Simulation summary

We ran r²SCAN on F on O's site in Si2N2O (space group Cmc21) (in its lowest form at each charge) (remark: not checked against measurements) and found that its lowest diagonal component of the elastic dipole tensor in its principal axes, for charge state +1 and a Fermi level at the valence band edge (positive if it swells the crystal) is -4.9 eV, its intermediate principal value of the force dipole tensor (elastic dipole, positive for dilation of the crystal) in the +1 charge state, EF at the valence band top is -0.6 eV and its largest eigenvalue of the defect force-dipole tensor at charge +1, with the Fermi level at the valence band edge (positive when the defect expands the lattice) is 0.9 eV.
When an aluminum–hydrogen defect pair (Al_{Y}–Hᵢ) in cubic yttrium(III) oxide (space group #206) (ground-state structure at each charge state q) is calculated with r²SCAN (remark: not checked against measurements), the lowest diagonal component of the elastic dipole tensor in its principal axes, for charge state +1 and a Fermi level at the valence band edge (positive if it swells the crystal) is -11.0 eV, the intermediate principal value of the force dipole tensor (elastic dipole, positive for dilation of the crystal) in the +1 charge state, EF at the valence band top is -9.3 eV and the largest eigenvalue of the defect force-dipole tensor at charge +1, with the Fermi level at the valence band edge (positive when the defect expands the lattice) is -1.6 eV.
We ran r²SCAN on an aluminum–nickel defect pair (Al_{Si}–Niᵢ) in c-elemental silicon (ground-state structure at each charge state q) and found that its minimum principal component of the elastic dipole tensor for q = 0 (positive = expansive) is 1.6 eV, its P2 (q = 0), elastic dipole tensor eigenvalue with P1 ≤ P2 ≤ P3 (positive for expansion) is 7.3 eV and its elastic dipole tensor, max. principal value (q = 0, > 0 for expansion) is 10.6 eV.
We ran DD-r2SCAN on a silver dopant on a silicon site in zincblende SiGe (space group #216) (alloy with ordered site occupancies, energetically preferred defect structure taken separately for each charge) (remark: the spin is unsure; not checked against measurements) and found that its lowest diagonal component of the elastic dipole tensor in its principal axes, for charge state +1 and a Fermi level at the valence band edge (positive if it swells the crystal) is -1.4 eV, its intermediate principal value of the force dipole tensor (elastic dipole, positive for dilation of the crystal) in the +1 charge state, EF at the valence band top is 6.7 eV and its largest eigenvalue of the defect force-dipole tensor at charge +1, with the Fermi level at the valence band edge (positive when the defect expands the lattice) is 6.7 eV.
We ran r²SCAN on a nitrogen–vacancy defect pair (N_{Si}–Vac_{Si}) in 3C-carborundum (space group #216) (at the global minimum of its migration energy profile) (remark: a rival form or path lies close; not checked against measurements) and found that its lowest diagonal component of the elastic dipole tensor in its principal axes, for charge state -1 and a Fermi level at the valence band edge (positive if it swells the crystal) is -19.6 eV, its intermediate principal value of the force dipole tensor (elastic dipole, positive for dilation of the crystal) in the -1 charge state, EF at the valence band top is -18.2 eV and its largest eigenvalue of the defect force-dipole tensor at charge -1, with the Fermi level at the valence band edge (positive when the defect expands the lattice) is -4.4 eV.
We ran DD-r2SCAN on a fluorine–oxygen defect pair (F_{N}–O_{N}) in wurtzite gallium(III) nitride (space group #186) (ground-state structure at each charge state q) (remark: the pair may not be bound; not checked against measurements) and found that its lowest diagonal component of the elastic dipole tensor in its principal axes, for charge state +3 and a Fermi level at the valence band edge (positive if it swells the crystal) is 4.1 eV, its intermediate principal value of the force dipole tensor (elastic dipole, positive for dilation of the crystal) in the +3 charge state, EF at the valence band top is 13.8 eV and its largest eigenvalue of the defect force-dipole tensor at charge +3, with the Fermi level at the valence band edge (positive when the defect expands the lattice) is 14.4 eV.
We ran DD-r2SCAN on interstitial titanium in monoclinic hafnium dioxide (space group #14) (ground-state structure at each charge state q) (remark: the supercell may bias an open shell's anisotropy; not checked against measurements) and found that its lowest diagonal component of the elastic dipole tensor in its principal axes, for charge state +3 and a Fermi level at the valence band edge (positive if it swells the crystal) is -4.2 eV, its intermediate principal value of the force dipole tensor (elastic dipole, positive for dilation of the crystal) in the +3 charge state, EF at the valence band top is 12.5 eV and its largest eigenvalue of the defect force-dipole tensor at charge +3, with the Fermi level at the valence band edge (positive when the defect expands the lattice) is 26.2 eV.
When As on C's site in C (space group Fd-3m) (in its lowest form at each charge) is calculated with HSE, the minimum principal component of the elastic dipole tensor for q = 0 (positive = expansive) is 25.8 eV, the P2 (q = 0), elastic dipole tensor eigenvalue with P1 ≤ P2 ≤ P3 (positive for expansion) is 38.1 eV and the elastic dipole tensor, max. principal value (q = 0, > 0 for expansion) is 38.1 eV.
We ran r²SCAN on a zinc dopant on an indium site in c-indium sesquioxide (ground-state structure at each charge state q) (remark: not checked against measurements) and found that its lowest diagonal component of the elastic dipole tensor in its principal axes, for charge state -1 and a Fermi level at the valence band edge (positive if it swells the crystal) is -4.3 eV, its intermediate principal value of the force dipole tensor (elastic dipole, positive for dilation of the crystal) in the -1 charge state, EF at the valence band top is -4.3 eV and its largest eigenvalue of the defect force-dipole tensor at charge -1, with the Fermi level at the valence band edge (positive when the defect expands the lattice) is -3.4 eV.
We ran r²SCAN on an arsenic–fluorine defect pair (As_{Si}–F_{O}) in alpha-quartz silicon dioxide (ground-state structure at each charge state q) (remark: the pair may not be bound; not checked against measurements) and found that its lowest diagonal component of the elastic dipole tensor in its principal axes, for charge state +2 and a Fermi level at the valence band edge (positive if it swells the crystal) is -8.5 eV, its intermediate principal value of the force dipole tensor (elastic dipole, positive for dilation of the crystal) in the +2 charge state, EF at the valence band top is -1.6 eV and its largest eigenvalue of the defect force-dipole tensor at charge +2, with the Fermi level at the valence band edge (positive when the defect expands the lattice) is 1.3 eV.
When a nitrogen–vacancy defect pair (N_{O}–Vac_{O}) in m-zirconium oxide (ground-state structure at each charge state q) is calculated with DD-r2SCAN (remark: the supercell may bias an open shell's anisotropy; not checked against measurements), the minimum principal component of the elastic dipole tensor for q = 0 (positive = expansive) is -0.9 eV, the P2 (q = 0), elastic dipole tensor eigenvalue with P1 ≤ P2 ≤ P3 (positive for expansion) is 0.2 eV and the elastic dipole tensor, max. principal value (q = 0, > 0 for expansion) is 1.9 eV.
We ran HSE on a phosphorus–vacancy defect pair (P_{N}–Vac_{N}) in w-aluminium nitride (at the global minimum of its migration energy profile) (remark: a rival form or path lies close; not checked against measurements) and found that its lowest diagonal component of the elastic dipole tensor in its principal axes, for charge state +1 and a Fermi level at the valence band edge (positive if it swells the crystal) is 15.4 eV, its intermediate principal value of the force dipole tensor (elastic dipole, positive for dilation of the crystal) in the +1 charge state, EF at the valence band top is 15.9 eV and its largest eigenvalue of the defect force-dipole tensor at charge +1, with the Fermi level at the valence band edge (positive when the defect expands the lattice) is 22.1 eV.
When an iridium dopant on a gallium site in monoclinic InGaZnO₄ (indium gallium zinc oxide) (space group #10) (cations ordered, energetically most favourable configuration at each charge) is calculated with r²SCAN (remark: the supercell may bias an open shell's anisotropy; not checked against measurements), the lowest diagonal component of the elastic dipole tensor in its principal axes, for charge state +1 and a Fermi level at the valence band edge (positive if it swells the crystal) is 4.2 eV, the intermediate principal value of the force dipole tensor (elastic dipole, positive for dilation of the crystal) in the +1 charge state, EF at the valence band top is 8.5 eV and the largest eigenvalue of the defect force-dipole tensor at charge +1, with the Fermi level at the valence band edge (positive when the defect expands the lattice) is 9.7 eV.
We ran DD-r2SCAN on a chromium dopant on a magnesium site in rocksalt magnesia (ground-state structure at each charge state q) (remark: the supercell may bias an open shell's anisotropy; not checked against measurements) and found that its lowest diagonal component of the elastic dipole tensor in its principal axes, for charge state +2 and a Fermi level at the valence band edge (positive if it swells the crystal) is 0.6 eV, its intermediate principal value of the force dipole tensor (elastic dipole, positive for dilation of the crystal) in the +2 charge state, EF at the valence band top is 0.6 eV and its largest eigenvalue of the defect force-dipole tensor at charge +2, with the Fermi level at the valence band edge (positive when the defect expands the lattice) is 1.2 eV.
When Sr on Hf's site in HfZrO4 (space group Pc) (an ordered alloy, in its lowest form at each charge) is calculated with HSE (remark: not checked against measurements), the minimum principal component of the elastic dipole tensor for q = 0 (positive = expansive) is 15.6 eV, the P2 (q = 0), elastic dipole tensor eigenvalue with P1 ≤ P2 ≤ P3 (positive for expansion) is 18.4 eV and the elastic dipole tensor, max. principal value (q = 0, > 0 for expansion) is 25.8 eV.
We ran r²SCAN on S on O's site in β-Ga2O3 (space group C2/m) (in its lowest form at each charge) (remark: not checked against measurements) and found that its lowest diagonal component of the elastic dipole tensor in its principal axes, for charge state +2 and a Fermi level at the valence band edge (positive if it swells the crystal) is 2.9 eV, its intermediate principal value of the force dipole tensor (elastic dipole, positive for dilation of the crystal) in the +2 charge state, EF at the valence band top is 15.9 eV and its largest eigenvalue of the defect force-dipole tensor at charge +2, with the Fermi level at the valence band edge (positive when the defect expands the lattice) is 20.3 eV.
When N on O's site next to interstitial Cu in α-Al2O3 (space group R-3c) (in its lowest form at each charge) is calculated with HSE (remark: the supercell may bias an open shell's anisotropy; not checked against measurements), the lowest diagonal component of the elastic dipole tensor in its principal axes, for charge state +2 and a Fermi level at the valence band edge (positive if it swells the crystal) is 9.3 eV, the intermediate principal value of the force dipole tensor (elastic dipole, positive for dilation of the crystal) in the +2 charge state, EF at the valence band top is 10.2 eV and the largest eigenvalue of the defect force-dipole tensor at charge +2, with the Fermi level at the valence band edge (positive when the defect expands the lattice) is 41.5 eV.
When a carbon–vacancy defect pair (C_{Si}–Vac_{N}) in β-trisilicon tetranitride (ground-state structure at each charge state q) is calculated with r²SCAN (remark: not checked against measurements), the lowest diagonal component of the elastic dipole tensor in its principal axes, for charge state +3 and a Fermi level at the valence band edge (positive if it swells the crystal) is -20.6 eV, the intermediate principal value of the force dipole tensor (elastic dipole, positive for dilation of the crystal) in the +3 charge state, EF at the valence band top is -0.6 eV and the largest eigenvalue of the defect force-dipole tensor at charge +3, with the Fermi level at the valence band edge (positive when the defect expands the lattice) is 10.9 eV.
We ran r²SCAN on a nickel dopant on a titanium site in rocksalt titanium mononitride (space group #225) (remark: not checked against measurements) and found that its minimum principal component of the elastic dipole tensor (positive = expansive) is 0.6 eV, its intermediate eigenvalue of the elastic dipole tensor (positive for lattice expansion) is 0.6 eV and its largest principal value of the elastic dipole tensor (positive for lattice expansion) is 3.3 eV.
When an oxygen dopant on an arsenic site in zincblende aluminium arsenide (space group #216) (ground-state structure at each charge state q) is calculated with HSE (remark: not checked against measurements), the minimum principal component of the elastic dipole tensor for q = 0 (positive = expansive) is -14.9 eV, the P2 (q = 0), elastic dipole tensor eigenvalue with P1 ≤ P2 ≤ P3 (positive for expansion) is -14.9 eV and the elastic dipole tensor, max. principal value (q = 0, > 0 for expansion) is -1.7 eV.
We ran DD-r2SCAN on a vacancy of O next to interstitial H in α-quartz GeO2 (space group P3121) (in its lowest form at each charge) (remark: not checked against measurements) and found that its lowest diagonal component of the elastic dipole tensor in its principal axes, for charge state -1 and a Fermi level at the valence band edge (positive if it swells the crystal) is -8.6 eV, its intermediate principal value of the force dipole tensor (elastic dipole, positive for dilation of the crystal) in the -1 charge state, EF at the valence band top is -1.3 eV and its largest eigenvalue of the defect force-dipole tensor at charge -1, with the Fermi level at the valence band edge (positive when the defect expands the lattice) is -0.3 eV.
When a vanadium dopant on a lanthanum site in hexagonal lanthanum(III) oxide (ground-state structure at each charge state q) is calculated with HSE (remark: the supercell may bias an open shell's anisotropy; not checked against measurements), the minimum principal component of the elastic dipole tensor for q = 0 (positive = expansive) is -7.4 eV, the P2 (q = 0), elastic dipole tensor eigenvalue with P1 ≤ P2 ≤ P3 (positive for expansion) is -7.4 eV and the elastic dipole tensor, max. principal value (q = 0, > 0 for expansion) is 0.9 eV.